Calculated properties

Compound  Space group  System  Functional  Remark  Electron effective mass [m0]
YSiTe3  P-31m  sheet, 1 layer  optB88-vdW  -  0.41
pyrochlore Sc2Si2O7  Fd-3m  -  r2SCAN  -  1.81
KLi2LuSb2  P-3m1  -  LDA  -  0.51
Ba2SnTe3  P-3m1  -  PBEsol  -  0.24
BaO4SnSr  Cmcm  -  r2SCAN-L  -  0.38
LuO3Sc  P6_3/mmc  -  TM  -  0.90
CdMg3S3Se3Zn2  Cm  -  PBEsol  -  0.17
Be2S3TeZn2  Cm  -  HSE06  doubtful  0.39
Pb4Se4SnTe  Cm  -  r2SCAN  doubtful  0.14
BaCaZnP2  Cmc21  -  optB88-vdW  -  0.31
Cs2H4Pd  P4_2/mnm  -  SCAN  -  1.15
CaMgN3Nb  C2  -  r2SCAN  -  0.61
AlCuSTe  Cc  -  GAM  -  0.17
CdMg2Te4Zn  Cm  -  LDA  -  0.12
ordered AlAs0.5Sb0.5  Pmc2_1  -  HLE16  -  0.13
CdCu2S3SeSi  Cm  -  r2SCAN-L  -  0.18
PS3Zn  P-1  -  rVV10  -  0.40
Cs2I5Tl3  C2/m  -  r2SCAN  -  0.94
Li2O4PbRb2  C2/m  -  PBEsol  -  0.41
CdS2Se3Zn4  Imm2  -  PBEsol  -  0.11
GeO  Pca21  sheet, 2 layers  HSE06  -  0.79
TlCdSbBr6  P312  -  rev-vdW-DF2  -  1.09
ZnIn2Se2S2  Cmm2  -  HSE06  -  0.18
ZrS3  P21/m  -  r2SCAN+D3(BJ)  -  0.80
Ca6Cl6O2S  P-31m  -  r2SCAN+D3(BJ)  -  0.83
Al2In3N2P3  Imm2  -  PBEsol  -  0.09
Bi2Br3LaO6Sn3  Cm  -  PBEsol  -  0.53
Re2SSe3  P-1  -  optB88-vdW  -  0.77
GeS2Se2Sn  P2_1/m  2D sheet, thickness of 3 layers  HSE06  doubtful  0.30
BSe  P-3m1  2D sheet, thickness of 3 layers  HSEsol  -  0.32
FHfS2Tl  P2_1/m  -  r2SCAN  doubtful  0.76
Cu3S5Sc3Se  P31m  -  LDA  -  0.77